Simulation summary

triclinic Cu2InAlSeS3 [P1]
functional: HSE06
computed E_g: 1.91 eV